Simulation summary

r2SCAN predicts that rhombohedral CuPdSn₆ (space group R3̄, no. 148) has an E_form of 0.03 eV atom⁻¹.